Calculations on one N2 molecule in amorphous Si2N2O (at one cell's lowest site, centred 2.48 Å from the nearest atom of the undisturbed glass, closest contact N to O 2.48 Å) with PBE0-D3(BJ) on r2SCAN+rVV10 geometries (remark: not checked against measurements; a learned potential made the glass; for the intact gas, which may also react with the glass) yield a solution energy (from the free gas, negative if bound) of 0.58 eV. Calculations on the bound Br–vacancy pair, with the vacancy on the Ni site, in NiAl [Pm3̄m] (Br adjacent to 8 Al and 6 Ni, including the cost of creating the vacancy, HBr as Br source with H₂ as by-product, elemental reservoir for the removed Ni) with RPBE on rescaled r2SCAN geometries (remark: not checked against measurements) yield a solution energy (without zero-point energy) of 5.25 eV and a solution energy (with zero-point energy from r2SCAN) of 5.25 eV. With r2SCAN, we obtain for a single Ga impurity atom in a bond-switched amorphous SiO₂ network at ordinary density (charge +1, Fermi level at the gap centre, ⟨lowest-energy site⟩ averaged over the simulation cells) (remark: not checked against measurements; the glass is a bond-switching model) a solution energy (against bulk Ga) of 1.00 eV and a solution energy (against a free Ga atom) of -1.84 eV. With optB86b-vdW on r2SCAN geometries, we obtain for a Cu atom occupying a Si lattice site in Ti₅Si₃ [P6₃/mcm] (remark: not checked against measurements) a solution energy (against bulk Cu and bulk Si) of 2.13 eV. With r2SCAN, we obtain for interstitial Al in Ti2N [P42/mnm] (remark: not checked against measurements) a solution energy (against bulk Al) of 4.78 eV. Calculations on interstitial Ag in W2C [P-31m] with optB86b-vdW on r2SCAN geometries (remark: not checked against measurements) yield a solution energy (against bulk Ag) of 5.79 eV. Calculations on a Rh atom occupying a Si lattice site in TiSi₂ [Fddd] (rich conditions defined by equilibrium with the elemental solids or by vacancy formation energies falling to zero, other intermetallic or compound phases disregarded) with optB86b-vdW on r2SCAN geometries (remark: not checked against measurements) yield a solution energy (Ti-rich, Rh from bulk Rh) of 0.09 eV and a solution energy (Si-rich, Rh from bulk Rh) of 0.92 eV. Calculations on amorphous Si₃N₄ with one added Ru atom (charge +2, Fermi level at the gap centre, ⟨lowest-energy site⟩ averaged over the simulation cells) with PBEsol on r2SCAN geometries (remark: not checked against measurements; a learned potential made the glass; the guest binds to a flaw of the glass in some cells) yield a solution energy (against bulk Ru) of 3.73 eV and a solution energy (against a free Ru atom) of -4.04 eV. Calculations on amorphous HfAl₂O₅ with one added Mo atom (charge +1, Fermi level at the gap centre, ⟨lowest-energy site⟩ averaged over the simulation cells) with HSE06 on r2SCAN geometries (remark: not checked against measurements; a learned potential made the glass; charge or spin leaves the guest in some cells; the glass settled further in some cells) yield a solution energy (against a free Mo atom) of -2.14 eV. With r2SCAN+rVV10 on rescaled r2SCAN geometries, we obtain for the bound P–vacancy pair, with the vacancy on the Cu site, in CuAl₂ [I4/mcm] (relative to the vacancy-free host, P adjacent to 2 Cu and 8 Al, PH₃ as P source and H₂ as by-product, pure Cu as reservoir for the removed Cu) (remark: not checked against measurements) a solution energy (without zero-point energy) of 0.84 eV and a solution energy (with zero-point energy from r2SCAN) of 0.64 eV. Calculations on a Ti atom occupying a Si lattice site in MoSi₂ [I4/mmm] with r2SCAN (remark: not checked against measurements; may not be converged with the cell's size) yield a solution energy (against bulk Ti and bulk Si) of 0.84 eV. Calculations on one H2O molecule in SiOₓ glass (x = 1.5, simulated as Si₄₄O₆₆) (min.-energy site, 1 cell, d(center–nearest atom) = 2.69 Å in pristine glass, min. contact d(H···O) = 1.88 Å) with r2SCAN+rVV10 (remark: not checked against measurements; the glass is a bond-switching model) yield a solution energy (from the free gas, negative if bound) of -0.67 eV and a zero-point correction to the solution energy of 0.09 eV. With RPBE on r2SCAN geometries, we obtain for interstitial Co in W [Pm-3n] (remark: not checked against measurements) a solution energy (against bulk Co) of 4.52 eV. Calculations on an extra indium atom in organosilicate glass (SiCOH) in which every Si bears one methyl group (charge +2, Fermi level at the gap centre, ⟨lowest-energy site⟩ averaged over the simulation cells) with DD-PBE0 on r2SCAN geometries (remark: not checked against measurements; the glass is a bond-switching model) yield a solution energy (against a free In atom) of 1.87 eV. Calculations on an extra rhodium atom in amorphous hydrogenated silicon carbide (a-SiC:H) with H content of 42% (charge +3, Fermi level at the gap centre, ⟨lowest-energy site⟩ averaged over the simulation cells) with HSE06 on r2SCAN geometries (remark: not checked against measurements; the glass is a bond-switching model) yield a solution energy (against a free Rh atom) of 0.80 eV. Calculations on an extra Mg atom in densified amorphous SiO₂ (charge +1, Fermi level at the gap centre, ⟨lowest-energy site⟩ averaged over the simulation cells) with PBEsol on r2SCAN geometries (remark: not checked against measurements; the glass is a bond-switching model; charge or spin leaves the guest in some cells) yield a solution energy (against bulk Mg) of 0.67 eV and a solution energy (against a free Mg atom) of -1.04 eV.